DFT results

* m-zirconium(IV) oxide, N_{O}-Ge_{Zr} associate, charge 0, spin 1/2, on the O site with 3 Zr at a mean 2.09 Å, about C1 symmetry, nucleus: Zr with 6 O at 2.05 to 2.31 Å and 1 N at 2.25 Å, 2.25 Å from the atom with the most spin: PBEsol on HSE06 geometries (remark: this charge is never the stable one) quadrupole coupling eQVzz/h of ⁹¹Zr -27.5 MHz, net spin on the atom (in its Voronoi cell) -0.009 electrons
* ordered Hf0.5Zr0.5O2 [Pc, monoclinic], v_{Hf}-W_{Hf} associate, polar orthorhombic phase, Hf and Zr in alternate (001) planes, charge -3, spin 1/2, about C1 symmetry, nucleus: Zr with 7 O at 2.04 to 2.27 Å, 3.49 Å from the atom with the most spin: PBEsol on HSE06 geometries (remark: not checked against measurements) quadrupole coupling eQVzz/h of ⁹¹Zr 22.7 MHz